DFT results

r2SCAN gives a Ga atom (bonded to 4 O; 3.15 Å from the defect) at interstitial H (charge -1; as H on metal; nearest metals Ga at 1.6 Å, Ga at 2.5 Å, In at 2.7 Å, Ga at 3.2 Å and Ga at 3.8 Å) in amorphous InGaZnO4 of low density (5.24 g/cm³) (remark: such values missed their lab check; a learned potential made the glass; usually not the lowest form at this charge) a C_Q(⁷¹Ga) of -14.4 MHz and a quadrupolar asymmetry of 0.72.